Computed values

compound & symmetry & system & functional & remark & result \\
\hline
a single Co adatom at a B step (with a triangular microfacet) of Pd(111) & - & - & transition-state theory on RPBE with PBEsol's prefactor & the same calculation in r2SCAN+rVV10 missed its lab check on barriers; the adatom is metastable, as it's lower once it enters or rearranges the surface; the slab's magnetism may be an artefact; the prefactor is assumed, and may be tenfold off; only a scale, as the barrier is under 3 kT & exchange rate per path for step descent at 250 °C 3.2e+11 s⁻¹; exchange rate per path for step descent at 400 °C 5.2e+11 s⁻¹ \\
restructured form of adsorbate-free C54-TiSi2(001) after adsorbing 7.7 Br per nm² & - & removal of one surface atom as SiBr4(g), 1.57 nm² cell & r²SCAN+rVV10 & not checked against measurements; a rebuilt layer, which a real surface needn't reach; an upper bound; r2SCAN+rVV10's magnetism here may be an artefact & energy required for removal at the least strongly held site found, any ligands being taken from the surface 2.32 eV \\
moly disilicide (MoSi2) & I4/mmm, No. 139 & vacant silicon site (Va_Si) & RPBE + dilute-defect thermodynamics with r²SCAN vibrations & the same calculation in r2SCAN missed its lab check on diffusion in compounds; may not be converged with the cell's size & lg c_d at thermal equilibrium, 400 °C, stoichiometric material, c_d per lattice site -14.9; lg c_d at thermal equilibrium, 400 °C, +0.2 at.% Mo off stoichiometry, c_d per lattice site -5.1; lg c_d at thermal equilibrium, 400 °C, +0.2 at.% Si off stoichiometry, c_d per lattice site -21.2 \\
sapphire (aluminum(III) oxide) & - & vacancy–yttrium defect pair (Va_O–Y_Al), net spin 1 μB at charge -1 and 0 μB at charge -2 & HISS & the spin is unsure; a lower electronic state was found; such barriers missed their lab check, and real ones can be far lower & classical thermal barrier for electron capture from the 1D configuration-coordinate model, starting charge state -1 0.04 eV; Marcus barrier for electron capture in charge state -1 0.04 eV \\
4H-carborundum & - & nitrogen–nitrogen defect pair (N_i–N_C), on the quasi-cubic site of C, net spin 1 μB at charge +1 and 0 μB at charge 0, in a metastable form at charge 0 & r2SCAN & it has rearranged away from the named sites; such values missed their lab check & E_rel (q = +1, from the q = 0 geometry) 1.09 eV; Huang–Rhys factor on the q = +1 potential energy surface, starting from the q = 0 structure 22; effective vibrational energy ħΩ of the charge +1 state along the +1/0 configuration coordinate 48 meV; E_rel (q = 0, from the q = +1 geometry) 0.93 eV; Huang–Rhys factor on the q = 0 potential energy surface, starting from the q = +1 structure 16; effective vibrational energy ħΩ of the charge 0 state along the +1/0 configuration coordinate 56 meV \\
pristine p(2×2)-reconstructed Si(100) with buckled dimers & - & surface Si atom (bonded to 3 Si, and to Ti of the adsorbate; 0.4 Å below the adsorbate-free surface's top heavy atom) beside intact adsorbed TiI4, coverage 0.85 per nm² & r²SCAN ΔSCF on r²SCAN+rVV10 geometries & its lab check passed, but had no case like this; at best metastable, as a reacted form is lower; less sure, as electrons probably drifted into a level that the hole pulls down & Si 2p3/2 binding energy (referenced to the vacuum level of the adsorbate-free surface, calibrated to one measured line) 103.91 eV; ΔBE(Si 2p3/2) vs. the substrate peak -0.33 eV; Si 2p3/2 core-level shift from the substrate line (final-state part only) 0.01 eV \\
gaseous YCl2(NCO) & - & name: dichloro(isocyanato)yttrium & G0W0@ωB97X-D3(BJ)//ωB97X-D3(BJ) & not checked against measurements & electron binding energy of occupied level 7, numbered downward from the highest with degenerate levels taken together 15.8 eV; electron binding energy of occupied level 8, numbered downward from the highest with degenerate levels taken together 17.5 eV; electron binding energy of occupied level 9, numbered downward from the highest with degenerate levels taken together 24.1 eV; electron binding energy of occupied level 10, numbered downward from the highest with degenerate levels taken together 28.2 eV; electron binding energy of occupied level 11, numbered downward from the highest with degenerate levels taken together 33.8 eV; electron binding energy of occupied level 12, numbered downward from the highest with degenerate levels taken together 34.2 eV \\
α-quartz SiO2 & P3221 & Al on Si's site next to interstitial K, charge +1, spin 1/2, about C1 symmetry, nucleus: Al with 4 O at 1.68 to 1.79 Å, part of the defect, 1.79 Å from the atom with the most spin & r²SCAN on HSE06 geometries & HSE06, which gave the structure, may spread the hole too far; the isotropic part lacks core polarization & ²⁷Al Fermi contact coupling A_iso -26.3 MHz; ²⁷Al dipolar hyperfine coupling b (A_∥ = a_iso + 2b) -0.42 MHz \\
H migration toward the surface in the Ni-terminated δ-Ni2Si(100) slab & - & axes b < a < c, the most weakly bound atom of an adsorbed layer of 9.6 H atoms/nm² (5 per cell), with the others left on the surface, from its most stable site up to 2.15 Å deep to that on the surface, no tunneling & rev-vdW-DF2 + harmonic transition-state theory & not checked against measurements & decimal logarithm of the rate constant k in reciprocal seconds at 200 °C 8.6; decimal logarithm of the rate constant k in reciprocal seconds at 300 °C 9.4; decimal logarithm of the rate constant k in reciprocal seconds at 400 °C 9.9 \\
XeF2 adsorbed on amorphous HfO2 (F: 6.7 nm⁻²) & - & coverage 0.84 per nm², intact & r²SCAN+rVV10 & not checked against measurements; one small patch, and a learned potential made the glass; the surface is metastable, as it has a lower form; at best metastable, as a reacted form is lower in r2SCAN+rVV10 & adsorption energy E_ads (negative = exothermic) -1.12 eV \\
rutile (titanium(IV) oxide) & - & fluorine–aluminum defect pair (F_O–Al_Ti), charge -1, spin 1/2, about C1 symmetry, nucleus: Ti with 6 O at 1.98 to 2.04 Å, with the most spin & PBEsol on HSE06 geometries & - & net unpaired spin inside the atomic Voronoi polyhedron 0.378 electrons \\
pentatitanium trisilicide (Ti5Si3) & P63/mcm, No. 193 & Br_i migration, at the highest saddle for diffusion along [001], Br next to 3 Ti & r2SCAN & - & lower Br vibrational frequency ħω normal to the jump path in a rigid host lattice 34 meV; energy ħω of the higher of the two Br modes transverse to the diffusion path (frozen lattice) 34 meV \\
inward hopping of Cl at the Cu (100) facet & - & 1.7 Cl atoms/nm², from its most stable site on the surface to that 2.15 to 4.3 Å deep & r²SCAN+rVV10 on rescaled rev-vdW-DF2 geometries & not checked against measurements; a lower route may have been missed; the saddle leads to a state with a displaced host atom & overall barrier height excluding zero-point energy 6.40 eV \\
amorphous indium-zinc oxide (1:5 In:Zn) & - & Zn atom (bonded to 4 O at 1.97 to 2.06 Å), defect-free, quenched sample 6 & LAK on r²SCAN geometries & such values missed their lab check; a learned potential made the glass & C_Q(⁶⁷Zn) 21.2 MHz \\
amorphous In-Zn oxide (In:Zn = 2:1) & - & hydroxyl's O at interstitial H (charge +1) & r²SCAN with a full core hole & such values missed their lab check; a learned potential made the glass; some sites aren't minima in HSE06; some sites include a lasting rearrangement of the glass & mean O K-edge absorption onset over 32 sites (cross-section threshold 0.25 Mb, 1 eV broadening, calibrated to the measured ZnO peak) 533.25 eV; minimum O K-edge absorption onset over 32 sites (cross-section threshold 0.25 Mb, 1 eV broadening, calibrated to the measured ZnO peak) 532.39 eV; O K-edge XANES onset energy (maximum across 32 sites, 0.25 Mb cross-section criterion, 1 eV broadening, energy scale aligned with the measured ZnO peak) 533.92 eV; O K-edge onset std. dev. (1σ, 32 sites) 0.38 eV; onset energy E_onset of the O K absorption edge at 0.25 Mb (average of the 5 sites with a first coordination shell of 2 In, 1 eV broadening, calibrated against the measured ZnO peak) 532.88 eV; O K-edge XANES onset at 0.25 Mb (mean of the 10 sites with 2 In and 1 Zn nearest neighbours, broadened by 1 eV, energy scale aligned to the measured ZnO peak) 533.37 eV \\
the gas-phase protolysis TaF5 + CH3CH2OH → Ta(CH3CH2O)F4 + HF & - & - & transition-state theory with Eckart tunneling on ωB97M-V//ωB97X-D3(BJ) & this method missed its lab check on rates; overstated, as the saddle lies below the reactants & base-10 logarithm of the high-pressure-limit probability of reaction per collision at 100 °C -3.4; base-10 logarithm of the high-pressure-limit probability of reaction per collision at 200 °C -3.8; base-10 logarithm of the high-pressure-limit probability of reaction per collision at 300 °C -4.1; base-10 logarithm of the high-pressure-limit probability of reaction per collision at 400 °C -4.2 \\
amorphous In-Ga-Zn oxide (In:Ga:Zn = 10:1:1) & - & O atom (neighbours Zn at 1.91 Å (which has 4 O), In at 2.13 Å (6 O), In at 2.21 Å (5 O), In at 2.50 Å (6 O)), defect-free, quenched sample 7, 1 eV broadening, energy scale calibrated to ZnO's measured peak & r²SCAN with half a core hole & such values missed their lab check; a learned potential made the glass & rising-edge energy at 0.25 Mb in the O K-edge absorption spectrum 531.01 eV; normalized first moment of the O K-edge XAS spectrum over 528–548 eV 538.42 eV; energy of the 1st of 2 peaks in the oxygen K-edge X-ray absorption spectrum 533.3 eV; E_peak (O K-edge XAS, 2nd of 2 peaks) 538.8 eV \\
TiB2 & P6/mmm & N trapped at a vacancy of Ti, N next to 2 B, including the vacancy's formation, N taken from N2 gas, removed Ti referred to the pure element & RPBE on rescaled r²SCAN geometries & not checked against measurements & heat of solution without zero-point correction 7.91 eV; ZPE-corrected solution energy (ZPE from r2SCAN) 7.93 eV \\
gaseous ZnEt(OiPr) & - & name: ethyl(isopropoxo)zinc & binary-encounter-Bethe (BEB) theory on Hartree-Fock orbitals with an ωB97M-V threshold & not checked against measurements & total electron-impact ionization cross section at 10 eV 0.0913 Å² \\
ZnS & P63mc & wurtzite structure, in tension along [2-1-10], other stresses relaxed & RPBE & not checked against measurements & engineering tensile strain at peak stress 22.5 % \\
aluminium nitride (AlN) & - & lithium–calcium defect pair (Li_Al–Ca_Al), charge 0, spin 1/2, about C1 symmetry, nucleus: Ca with 5 N at 2.21 to 2.89 Å, part of the defect, 2.48 Å from the atom with the most spin & r²SCAN on HSE06 geometries & - & ⁴³Ca quadrupolar coupling constant C_Q -1.48 MHz; net unpaired spin inside the atomic Voronoi polyhedron 0.013 electrons \\
amorphous gallium-zinc oxide (2:1 Ga:Zn) & - & Zn atom (bonded to 4 O; 3.96 Å from the defect) at an O vacancy holding one H (charge -1; as H on metal; the missing O was bonded to 2 Ga and 1 Zn; nearest metals Ga at 1.8 Å, Ga at 1.9 Å, Ga at 3.1 Å, Ga at 3.1 Å and Zn at 3.3 Å) & r2SCAN & such values missed their lab check; a learned potential made the glass; metals trap two of the electrons & C_Q(⁶⁷Zn) 11.5 MHz; EFG asymmetry parameter η 0.88 \\
subsurface interstitial Cl under the Ti(0001) surface & - & 1.9 Cl atoms/nm², most stable site up to 2.15 Å deep & rev-vdW-DF2 & magnetic, but relaxed without spin & largest host-lattice atomic displacement u_max 0.80 Å; deformation energy E_def of the host lattice 1.83 eV \\
K-for-W substitution in amorphous Ru46W28N26 & - & mean over sites & r2SCAN & a learned potential made the glass & K Bader charge 0.65 e; volume of the Bader basin of K 13.8 Å^3; on-site magnetic moment of K 0 Bohr magnetons; d_NN of K 2.45 Å \\